DFT results

1. tetragonal Mn5MgS8 (#119): r²SCAN + spin-orbit coupling magnetocrystalline anisotropy constant -0.73 MJ/m³, magnetocrystalline anisotropy energy -0.24 meV per magnetic atom, μ₀M_spin 0.21 T
2. orthorhombic CrFr2S2 (#72): r²SCAN + spin-orbit coupling magnetocrystalline anisotropy constant 0.36 MJ/m³, magnetocrystalline anisotropy energy 0.38 meV per magnetic atom